{"formula": "InGaZnO4 (amorphous, low density, 5.24 g/cm³)", "case": "O atom (bonded to 2 In and 1 Zn; to 3 In and 1 Zn without the defect; 2.98 Å from the defect) at interstitial H (charge -1; as a hydroxyl; nearest metals Zn at 2.5 Å, Ga at 2.5 Å, In at 2.6 Å, In at 2.7 Å and Zn at 3.0 Å)", "xc": "r2SCAN meta-GGA", "remark": "such values missed their lab check; a learned potential made the glass; metals trap two of the electrons, and in HSE06 such forms are almost never as stable as charge +1; includes a lasting rearrangement of the glass", "¹⁷O C_Q [MHz]": 3.62, "electric-field-gradient (EFG) asymmetry η": 0.32}